Computed values

The reaction La-O + NH3 → La-NH2 + H-O of one molecule with one La-O bond in amorphous La₂Hf₂O₇ network (one representative 2.55 Å La–O bond, attacked La bonded to 8 O, leaving O bonded to 1 Hf and 3 La at 101°, 111° and 115° to the bond, molecule beside it, before reaction) was studied in r²SCAN+rVV10 (remark: a learned potential made the glass; other bonds change too), where its separation between the La under attack and the departing O equals 2.52 Å, its interatomic distance from the attacked La center to the N of the reacting molecule equals 2.96 Å, its distance between the attacking molecule's nitrogen and the transferring hydrogen equals 1.06 Å and its interatomic distance between the departing O and the migrating H equals 1.73 Å.